Q: What does r2SCAN+rVV10 give for ZnSb2 [P21/c] (temperature: 300)?
A: The maximum directional lattice thermal conductivity at 300 K from the Boltzmann transport equation with r2SCAN is 8.93 W m-1 K-1, the isotope-pure κph at T = 300 K, averaged over directions (BTE, r2SCAN) is 6.82 W m-1 K-1, the 4-phonon to total scattering rate ratio for heat-carrying modes (phonon BTE, r2SCAN, 300 K) is 12.4 %, the phonon mean free path at which the normalized cumulative κL reaches 0.5 (BTE with r2SCAN, T = 300 K) is 141.8 nm, the phononic thermal conductivity κph parallel to the crystallographic a axis at 300 K from the BTE at the r2SCAN level is 5.71 W m-1 K-1 and the lattice thermal cond. κ_latt ∥ b (T = 300 K, r2SCAN, Boltzmann eq.) is 5.75 W m-1 K-1.

Task: estimate the r2SCAN+U, an upper bound result for Cd2FeNbO6 [R3].
Answer: E_nonpolar − E_polar 4.2 meV atom⁻¹ and barrier height ΔE for switching the polarization from +P to −P 4.2 meV atom⁻¹

Q: What does Boltzmann equation in PET-MAD, on a structure that the potential relaxed and DFT didn't give for HgGa2SiAs4 [I-4] (temperature: 300, grain: 50)?
A: The direction-averaged κL for 50 nm grains at 300 K from the phonon BTE with an MLIP is 2.51 W m-1 K-1.

Q: What does r2SCAN+rVV10 give for a (11-20) slab of Cs4Ba3Bi(CO3)4SeF3 [P-6m2] (remark: perhaps lowered by a distortion)?
A: The surface energy per unit area is 0.69 J m⁻².

Q: What does HSE06 hybrid DFT give for Li2CuTaSe4 [P-42m] (temperature: 300)?
A: The lattice thermal conductivity along the most conductive direction at 300 K from the Boltzmann transport equation with HSE06 is 6.68 W m-1 K-1, the orientation-averaged phonon thermal conductivity at 300 K excluding phonon-isotope scattering (BTE with the HSE06 hybrid functional) is 3.84 W m-1 K-1, the τ_4ph⁻¹/τ_tot⁻¹ for heat-carrying phonons at T = 300 K (HSE06, Boltzmann equation) is 28.5 %, the κ-weighted median phonon MFP (HSE06, BTE, 300 K) is 59.3 nm, the lattice thermal conductivity along the a axis at 300 K from the Boltzmann transport equation with HSE06 is 2.35 W m-1 K-1 and the b-axis lattice thermal conductivity at 300 K (HSE06, phonon BTE) is 2.35 W m-1 K-1.

Task: estimate the r2SCAN meta-GGA result for NbSbO4 [C2/c].
Answer: formation energy -2.19 eV/atom

Task: estimate the HSE06 hybrid DFT result for alpha-B2O3.
Answer: computed min. direct gap 8.72 eV

Q: What does DFT (PBEsol) give for a (001) slab of Ir2Be3 [I4/mmm]?
A: The surface energy per unit area is 1.63 J m⁻².

Task: estimate the r2SCAN meta-GGA result for a (311) slab of Bi4Pt4O13 [F-43m].
Answer: surface energy per unit area 0.98 J m⁻²

Q: What does DFT (PBEsol) give for MoN [P63/mmc]?
A: The phonon-limited resistivity along the most conductive direction at 300 K is 11.42 uOhm cm, the ρ_max/ρ_min over crystal directions is 3.90, the phonon contribution to the electrical resistivity at 77 K (Ziman formula) is 1.38 uOhm cm, the temperature coefficient of resistivity (TCR) due to electron-phonon scattering at 300 K is 0.426 % per K, the electron momentum relaxation time at 300 K (Drude model) is 6.9 fs and the plasma frequency (PBEsol) is 6.82 eV.

Task: estimate the Boltzmann equation in the hybrid HSE06 result for SnGe2Si5 [R-3m] (temperature: 300) (remark: k-mesh untested).
Answer: ratio of the largest to the smallest principal lattice thermal conductivity at 300 K calculated with the HSE06 hybrid functional 2.6

Q: What does r2SCAN+rVV10 give for a (21-1) slab of CuC2H6SeCl [P21/c]?
A: The surface energy per unit area is 0.17 J m⁻².